DFT results

When the recoil ejection of SiH3 from the surface of Si(110), with one H on each top Si atom, then modified (added H: 9.6 per nm²) (kick along the outward normal to the group SiH3 as a whole, which has 1 Si-Si bond to the surface and whose Si lies 2.44 Å below the highest atom, 1.25 nm² cell at 0 K, one trajectory after a recoil of 8.292 eV) is calculated with r²SCAN molecular dynamics, the rise of the SiH3 (at 118.01 fs) is 6.53 Å and the rise of the SiH3 (at 131.8 fs) is 7.02 Å.